{"compound": "FeAuSb₄", "space_group": "P2₁/c", "method": "HSE06", "mean density of states in a window of roughly ±0.4 eV centred on EF [states/eV per atom]": 0.286}
{"compound": "CaFePC", "space_group": "P4/nmm", "method": "HSE06", "mean density of states in a window of roughly ±0.4 eV centred on EF [states/eV per atom]": 0.243, "spin polarization near EF [%]": -6.96, "largest on-site spin moment [Bohr magnetons]": 2.497}
{"compound": "L12 Ni₃Fe", "space_group": "Pm3̄m", "system": "Ti atom occupying a Fe lattice site, 25% Ti doping", "method": "HSE06", "mean density of states in a window of roughly ±0.4 eV centred on EF [states/eV per atom]": 0.340, "spin polarization near EF [%]": -12.37, "total spin magnetic moment of the cell [Bohr magnetons]": 19.52, "largest on-site spin moment [Bohr magnetons]": 3.545}
{"compound": "AgAl₆", "space_group": "R3̄m", "system": "Pb atom occupying an Ag lattice site, 1-in-4 replacement", "method": "r2SCAN+SOC", "mean density of states in a window of roughly ±0.4 eV centred on EF [states/eV per atom]": 0.335}